* gaseous SiFI3, name: fluorotriiodosilane: r2SCAN-D4//ωB97X-D3(BJ) (remark: not checked against measurements) vertical EA 0.62 eV, adiabatic electron affinity Eea 1.79 eV, negative-ion vertical detachment energy 2.72 eV
* gaseous MoCl(OH), name: chloro(hydroxo)molybdenum: B2GP-PLYP-D3(BJ)//ωB97X-D3(BJ) (remark: not checked against measurements; spin-contaminated) vertical EA 0.87 eV